Computed values

Task: estimate the r²SCAN+rVV10 result for I4/mmm NbGa3(101) on C2/c Cu6Sn5(100).
Answer: work of separation W_sep 2.33 J m-2, shortest interatomic distance across the interface 2.45 Å and work function of NbGa₃ minus that of Cu₆Sn₅ -0.00402 eV

Task: estimate the r²SCAN+rVV10 result for Fm-3m K2Se(110) on P-4m2 Ga2AsP(112) [zincblende (110)].
Answer: work of separation W_sep 0.662 J m-2, shortest interatomic distance across the interface 2.47 Å and dipole-induced potential shift at the interface -2.48 eV

Task: estimate the r²SCAN+rVV10 result for Cmcm Zr3AlN(010) on P63/mmc Mg(0001).
Answer: work of separation W_sep 2.24 J m-2, shortest interatomic distance across the interface 2.94 Å and work function of Zr₃AlN minus that of Mg 0.160 eV

Q: What does r²SCAN+rVV10 give for bismuth telluride (0001) grown on thallium bromide (110), lattice match 2?
A: The work of separation W_sep is 0.292 J m-2, the shortest interatomic distance across the interface is 3.51 Å and the dipole-induced potential shift at the interface is -0.0752 eV.

Task: estimate the r²SCAN+rVV10 result for calcium oxide (100) grown on CaMg₂Sb₂(0001).
Answer: work of separation W_sep 0.780 J m-2, shortest interatomic distance across the interface 2.03 Å and dipole-induced potential shift at the interface -1.57 eV

Q: What does r²SCAN+rVV10 give for platinum diarsenide (110) grown on bismuth oxyselenide (103)?
A: The work of separation W_sep is 0.739 J m-2, the shortest interatomic distance across the interface is 2.33 Å and the dipole-induced potential shift at the interface is 0.347 eV.

Task: estimate the r²SCAN+rVV10 result for Fd-3m LaNi2(111) on P6/mmm FeSn(0001).
Answer: work of separation W_sep 3.39 J m-2, shortest interatomic distance across the interface 2.63 Å and work function of LaNi₂ minus that of FeSn -1.38 eV

Task: estimate the r²SCAN+rVV10 result for RbHoO₂(101̄1) grown on tetragonal barium titanate (110), lattice match 2.
Answer: work of separation W_sep 1.01 J m-2, shortest interatomic distance across the interface 1.84 Å and dipole-induced potential shift at the interface -3.17 eV

Q: What does r²SCAN+rVV10 give for Im-3m Li(110) on C2/m Sr2Ru3O10(100)?
A: The work of separation W_sep is 4.08 J m-2, the shortest interatomic distance across the interface is 1.70 Å and the work function of Li minus that of Sr₂Ru₃O₁₀ is -0.911 eV.

Task: estimate the r²SCAN+rVV10 result for tellurium(101̄0) grown on K₂HgO₂(001), lattice match 2.
Answer: work of separation W_sep 0.220 J m-2, shortest interatomic distance across the interface 3.11 Å and dipole-induced potential shift at the interface 1.12 eV

Task: estimate the r²SCAN+rVV10 result for platinum(111) grown on tellurium dioxide (101) (remark: this method failed a lab check: work of separation).
Answer: work of separation W_sep 0.971 J m-2

Q: What does r²SCAN+rVV10 give for Pm-3m LuMg(100) on Fm-3m ZrN(100)?
A: The work of separation W_sep is 2.17 J m-2, the shortest interatomic distance across the interface is 2.39 Å and the work function of LuMg minus that of ZrN is 1.08 eV.

Task: estimate the r²SCAN+rVV10 result for tin(101) grown on Ti₃B₄(001).
Answer: work of separation W_sep 3.04 J m-2, shortest interatomic distance across the interface 2.71 Å and work function of Sn minus that of Ti₃B₄ 0.200 eV

Task: estimate the r²SCAN+rVV10 result for Ba₃SnO(110) grown on hexagonal molybdenum disulfide (0001) (remark: this method failed a lab check: work of separation).
Answer: work of separation W_sep 0.680 J m-2

Task: estimate the r²SCAN+rVV10 result for platinum silicide (100) grown on cobalt monosilicide (111).
Answer: work of separation W_sep 3.90 J m-2, shortest interatomic distance across the interface 2.24 Å and work function of PtSi minus that of CoSi 0.0140 eV

Q: What does r²SCAN+rVV10 give for PrMg₂(111) grown on gold(111)?
A: The work of separation W_sep is 2.82 J m-2, the shortest interatomic distance across the interface is 2.61 Å and the work function of PrMg₂ minus that of Au is -1.34 eV.

Task: estimate the r²SCAN+rVV10 result for I4/mmm Pa(101) on Fm-3m Cu(100).
Answer: work of separation W_sep 3.28 J m-2, shortest interatomic distance across the interface 2.78 Å and work function of Pa minus that of Cu -0.976 eV

Q: What does r²SCAN+rVV10 give for titanium dioxide (101) (anatase structure) with a zinc(0001) overlayer (remark: this method failed a lab check: a work of adhesion's change between two substrates)?
A: The work of separation W_sep is 0.590 J m-2, the adhesion energy W_ad (capped at twice the metal's surface energy) is 0.588 J m-2 and the angle of contact is 88.9 deg.

Task: estimate the r²SCAN+rVV10 result for copper(110) grown on bismuth silicon oxide (110) (remark: this method failed a lab check: work of separation).
Answer: work of separation W_sep 1.08 J m-2

Q: What does r²SCAN+rVV10 give for dinickel boride (101) grown on zinc oxide (101̄0) (remark: this method failed a lab check: work of separation)?
A: The work of separation W_sep is 2.08 J m-2.

Q: What does r²SCAN+rVV10 give for barium aluminate (0001) grown on potassium chloride (100)?
A: The work of separation W_sep is 0.824 J m-2, the shortest interatomic distance across the interface is 2.36 Å and the dipole-induced potential shift at the interface is 0.861 eV.

Task: estimate the r²SCAN+rVV10 result for Im-3m Na(110) on C2/m Zn2V2O7(111) (remark: this method failed a lab check: work of separation).
Answer: work of separation W_sep 1.57 J m-2

Task: estimate the r²SCAN+rVV10 result for Pd₂B(110) grown on Bi₃Se₄(0001).
Answer: work of separation W_sep 1.17 J m-2, shortest interatomic distance across the interface 2.56 Å and work function of Pd₂B minus that of Bi₃Se₄ -0.249 eV

Q: What does r²SCAN+rVV10 give for calcium iodide (0001) grown on cesium dichloroiodide (123̄2)?
A: The work of separation W_sep is 0.132 J m-2, the shortest interatomic distance across the interface is 3.03 Å and the dipole-induced potential shift at the interface is 0.234 eV.